VPuCsI6 (P312) by r²SCAN+U+rVV10 => theoretical smallest direct gap 1.05 eV, theoretical band gap including spin-orbit coupling 0.90 eV
Mn4Be3Ge3O12Se (P-43n) by HSE06 => theoretical smallest direct gap 3.93 eV